Calculated properties

WO2Cl2 (Pmc2_1, #26), -3% uniaxial strain along [100], other dimensions held
functional: rev-vdW-DF2
energy relative to the unstrained cell: 2.780 meV/atom
uniaxial stress, positive in tension: -1.129 GPa

In4TeSe2S (R3m, #160), -2.25% biaxial strain in the (0001) plane, other dimensions held
functional: PBE+D3(BJ)
mean distance to the nearest neighbour: 2.658 Å
shortest distance from Se to its first shell of neighbours: 2.643 Å
longest distance from Se to its first shell of neighbours: 2.650 Å

Rb2Fe3ZrF12 (C2/m, #12)
functional: PBE+U
lattice constant a: 13.01 Å
lattice constant b: 7.528 Å
lattice constant c: 7.914 Å
β of the conventional cell: 123.2 °

TaHfSi2 (Pmmn, #59)
functional: PET-OMAD-S (machine-learned potential)
volume: 16.4 Å³/atom

InGa5N6 (P3m1, #156), +1.5% biaxial strain in the (0001) plane
functional: r2SCAN
hole mass (harmonic mean over directions): 0.586 m_e
energy relative to the unstrained cell: 6.241 meV/atom
mean in-plane stress, positive in tension: 5.606 GPa

CePbIn2O6 (R32, #155)
functional: HSE06
calculated band gap: 1.66 eV

chalcopyrite CdGeAs2 (I-42d), -0.75% biaxial strain in the (001) plane
functional: r2SCAN
remark: doubtful: differences from other cells or methods may come from unequal k-meshes, smearings or other settings
lowest optical phonon at the zone centre (negative if imaginary): 46.19 cm⁻¹

H2FeO2, ultrathin sheet, +1% biaxial strain in its plane
functional: MACE-MPA-0 (machine-learned potential)
remark: without LO-TO splitting
highest zone-center phonon: 3792 cm-1

Ti3Pb (P6_3/mmc, #194), on the lattice of Ti3Al
functional: PBEsol
mean distance to the nearest neighbour: 2.781 Å
mean distance from the Pb site to its 12 nearest neighbours: 2.847 Å

Al3P2As (P3m1, #156)
functional: PBE+D3
electron effective mass: 0.33 m_e

K2TlBiCl6 (Fm-3m)
functional: PBEsol
formation energy: -1.35 eV/atom

CoNi2WO6 (R3), at 6 GPa
functional: HSE03
largest spin moment on one atom: 2.646 μB

WSSe (P-6m2, #187), at 1 GPa
functional: PBE+D3(BJ)
volume: 18.2 Å³/atom

CuPbO2, ultrathin sheet
functional: PBE
mean distance to the nearest neighbour: 2.062 Å
height between the outermost atoms: 1.623 Å
lattice constant a: 3.887 Å
mean distance from the Cu site to its 4 nearest neighbours: 1.973 Å

CdZnS2 (P3m1), +1% uniaxial strain along [11-20]
functional: PBEsol
electron effective mass: 0.13 m_e

Ga2AlPAs2 (P3m1)
functional: r2SCAN
volume: 22.1 Å³/atom